Computed values

Within r²SCAN on r²SCAN+rVV10 geometries, one Kr atom in amorphous hydrogenated silicon carbide (a-SiC:H) containing 42 at.% hydrogen (Si40C44H60 model) (at one cell's lowest site, centred 2.82 Å from the nearest atom of the undisturbed glass, closest contact Kr to H 2.84 Å) (remark: not checked against measurements; the glass is a bond-switching model) is found to have a solution energy (from the free gas, negative if bound) of -0.07 eV.